First-principles data

Task: estimate the r2SCAN+rVV10 result for the reaction Si2H5* + H* → SiH2* + SiH4(g) (elimination from an adsorbed fragment; the group's SiH3 leaves with the other site's H, and its Si atom bonds to that site) at neighbouring atoms of two dimers in one row (Ge-Si2H5 and Ge-H) on otherwise H-covered Ge(001)-2×1 (2.56 nm² cell).
Answer: d(Si–H) at the TS (bond formed) 1.54 angstrom, d(Si–Ge) at the TS (bond formed) 3.91 angstrom, TS bond length of the Si–Si bond that is cleaved 3.42 angstrom, transition-state interatomic distance of the Ge–H bond broken in the reaction 1.88 angstrom and ν<sub>i</sub>(TS), lower bound 132 cm^-1